Q: What does r2SCAN+rVV10 give for a neutral nickel-site vacancy (V$_{\mathrm{Ni}}$) (site 3 of 3) in PtNi$_{5}$Al$_{6}$ in Cmmm (36-atom cell, μ$_{i}$ = μ$_{i}$(pure element))?
A: The formation energy is 0.9 eV.